Simulation summary

[r²SCAN+rVV10] RbNaTiO3 (C2/c): bulk modulus B0 = 72 GPa
[r2SCAN meta-GGA] EuLu2O4 (Cmcm): bulk modulus B0 = 140 GPa